* AsGa, Ga vacancy, charge 0, spin 3/2, about C3v symmetry, nucleus: As with 4 Ga at 2.45 to 2.47 Å, 7.96 Å from the atom with the most spin, mean of 3 alike: PBEsol on HSE06 geometries (remark: not a gapped ground state in this method; the isotropic part lacks core polarization; in a test radical the isotropic part was over 25% off the all-electron value) isotropic part of the ⁷⁵As hyperfine interaction 7.42 MHz, ⁷⁵As anisotropic HFCC (A∥ − A_iso)/2 4.51 MHz
* α-quartz O2Si, As atom occupying a Si lattice site neighboring the Si vacancy, charge 0, spin 1/2, about C1 symmetry, nucleus: As with 4 O at 1.60 to 1.73 Å, part of the defect, 3.85 Å from the atom with the most spin: hybrid DFT (HSE06) (remark: the isotropic part lacks core polarization; in a test radical the isotropic part was over 25% off the all-electron value) isotropic part of the ⁷⁵As hyperfine interaction -0.50 MHz, ⁷⁵As anisotropic HFCC (A∥ − A_iso)/2 0.23 MHz